transition-state theory on rev-vdW-DF2//r2SCAN+rVV10 predicts that bis(ethylcyclopentadienyl)ruthenium adsorbed on a full inhibitor layer of bis(dimethylamino)dimethylsilane (bound by SiMe2(NMe2)2 → SiC6H17N2* + ½ H2; 0.7 per nm²) on bare Co(0001) (1.47 nm² cell) (remark: not checked against measurements; with estimated vibrations) has a molecular desorption activation energy from the local Arrhenius slope at 250 °C of 0.79 eV, a log10 of the rate coefficient for molecular desorption in s⁻¹ at 150 °C of 8.8, a log10 of the rate coefficient for molecular desorption in s⁻¹ at 250 °C of 10.6 and a log10 of the rate coefficient for molecular desorption in s⁻¹ at 350 °C of 11.8.
transition-state theory on rev-vdW-DF2//r2SCAN+rVV10 gives the reaction O-H* + Hf(NMe2)4 → O-Hf(NMe2)3* + HNMe2 (Hf(NMe2)4 = tetrakis(dimethylamido)hafnium) at a full inhibitor layer of hexanethiol (bound by HexSH + OH* → C6H13S* + H2O; 4.2 per nm²), less one molecule per cell, on amorphous HfO$_2$ with 6.7 OH/nm² (1.19 nm² supercell, gas pressure 10 Pa) (remark: not checked against measurements; from a constrained structure, not a true saddle; one patch of a glass that a learned potential made; the top may be a constrained point on the way into the layer; with estimated vibrations) a log10 of the first-order rate constant for reaction of the adsorbed species, in s⁻¹, at 250 °C of -4.9.
rev-vdW-DF2//r2SCAN+rVV10 gives the reaction [C6H5N]H* + Ru(EtCp)(NC4H4) → [C6H5N]Ru(NC4H4)* + EtCpH (Ru(EtCp)(NC4H4) = (ethylcyclopentadienyl)(pyrrolyl)ruthenium) at a full inhibitor layer of aniline (bound by aniline → C6H6N* + ½ H2; 4.5 per nm²), less one molecule per cell, on clean TiN(100) (1.78 nm² supercell) (remark: not checked against measurements; from a constrained structure, not a true saddle) a transition-state energy relative to the separated reactants of 2.81 eV and an E$_a$ from the adsorbed state of 3.34 eV.
optB88-vdW//r2SCAN+rVV10 gives the reaction [C5H8N]* + Hf(NMe2)4 → NMe2* + [C5H8N]Hf(NMe2)3* (Hf(NMe2)4 = tetrakis(dimethylamido)hafnium) at a full inhibitor layer of pentanenitrile (bound by BuCN → C5H8N* + ½ H2; 2.5 per nm²) on clean Ru(0001) surface (1.57 nm² supercell) (remark: not checked against measurements; a structure isn't fully relaxed; from a constrained structure, not a true saddle) a transition-state energy relative to the separated reactants of 1.19 eV and an E$_a$ from the adsorbed state of 2.19 eV.
ωB97M-V//r2SCAN+rVV10 gives the reaction O-H* + MoO2Cl2 → O-MoO2Cl* + HCl at a full inhibitor layer of octylphosphonic acid (bound by OctPO3H2 + OH* → PC8H18O3* + H2O; 4.1 per nm²), less one molecule per cell, on amorphous SiO$_2$ with 4.1 OH/nm² (1.45 nm² supercell) (remark: not checked against measurements; one patch of a glass that a learned potential made; the reference layer relaxed to a lower form; the slab has a lower form) a ΔE, separated reactants → adsorbed products of -0.58 eV.
HSE06-D3(BJ)//r2SCAN+rVV10 gives the reaction Mo(NtBu)2(NMe2)* + H2 → MoH(NtBu)(NHtBu)(NMe2)* on β-Si3N4(0001) with 6.0 OH and 6.0 NH per nm², carrying the product of O-H* + Mo(NtBu)2(NMe2)2 → O-Mo(NtBu)2(NMe2)* + HNMe2 (1.50 nm² supercell) (remark: not checked against measurements; a lower path may exist; the precursor's own reaction is doubtful; the slab has a lower form) an E$_a$ from the adsorbed state of 1.58 eV and a transition-state energy relative to the separated reactants of 1.43 eV.
transition-state theory on r2SCAN+rVV10 predicts that the reaction Hf(NMe2)4 → C8H23HfN4* + H* (by C-H scission; Hf(NMe2)4 = tetrakis(dimethylamido)hafnium) at a full inhibitor layer of butanethiol (bound by BuSH → C4H9S* + ½ H2; 6.1 per nm²) on clean W(110) surface (1.48 nm² supercell, gas pressure 10 Pa) (remark: not checked against measurements; from a constrained structure, not a true saddle; with estimated vibrations) has an Arrhenius activation energy for reaction from the adsorbed state (250 °C) of 6.94 eV, a log10 of the pre-exponential factor for the reaction from the adsorbed state in s⁻¹ at 250 °C of 8.5, a log10 of the first-order rate constant for reaction of the adsorbed species, in s⁻¹, at 250 °C of -58.4 and a log10 of the probability of reaction per gas-surface collision at 250 °C of -73.9.
transition-state theory on HSE06-D3(BJ)//r2SCAN+rVV10 predicts that the reaction [C6H5N]H* + MoO2(acac)2 → [C6H5N]MoO2(acac)* + Hacac (MoO2(acac)2 = bis(acetylacetonato)dioxomolybdenum) at a full inhibitor layer of aniline (bound by aniline + OH* → C6H6N* + H2O; 4.5 per nm²), less one molecule per cell, on amorphous Al$_2$O$_3$ with 7.2 OH/nm² (1.11 nm² supercell, gas pressure 10 Pa) (remark: not checked against measurements; crowded by its periodic images; one patch of a glass that a learned potential made; the slab has a lower form; with estimated vibrations) has an Arrhenius activation energy for reaction from the adsorbed state (250 °C) of 1.72 eV and a log10 of the first-order rate constant for reaction of the adsorbed species, in s⁻¹, at 250 °C of -6.2.
transition-state theory on optB88-vdW//r2SCAN+rVV10 gives the reaction Ta(NMe2)5 → C10H29N5Ta* + H* (by C-H scission; Ta(NMe2)5 = pentakis(dimethylamido)tantalum) at a full inhibitor layer of aniline (bound by aniline → C6H6N* + ½ H2; 5.4 per nm²), less one molecule per cell, on bare Cu(111) (1.48 nm² cell, gas at 10 Pa) (remark: not checked against measurements; from a constrained structure, not a true saddle; the final products' energy is unknown; with estimated vibrations) a log10 of the net turnover frequency in s⁻¹ at 150 °C, neglecting competing reactions of -33.9, a log10 of the net turnover frequency in s⁻¹ at 250 °C, neglecting competing reactions of -27.8 and a log10 of the net turnover frequency in s⁻¹ at 350 °C, neglecting competing reactions of -23.5.
transition-state theory on rev-vdW-DF2//r2SCAN+rVV10 gives the reaction Al(iBu)3 → Al(iBu)2* + iBu* (Al(iBu)3 = triisobutylaluminium) at a full inhibitor layer of aniline (bound by aniline → C6H6N* + ½ H2; 2.6 per nm²) on clean Mo(110) surface (1.54 nm² supercell, gas pressure 10 Pa) (remark: not checked against measurements; from a constrained structure, not a true saddle; with estimated vibrations) a log10 of the first-order rate constant for reaction of the adsorbed species, in s⁻¹, at 250 °C of -25.3.
r2SCAN+rVV10 predicts that the reaction C4H9S* + H2 → BuSH + H* at a full inhibitor layer of butanethiol (bound by BuSH + OH* → C4H9S* + H2O; 4.1 per nm²) on model native oxide of Mo: a-MoO$_3$, 4.1 OH nm⁻² (1.46 nm² supercell) (remark: this method missed its lab check on layers' densities and losses; a lower path may exist; one patch of a glass that a learned potential made) has an E$_a$ from the adsorbed state of 1.37 eV and a transition-state energy relative to the separated reactants of 1.30 eV.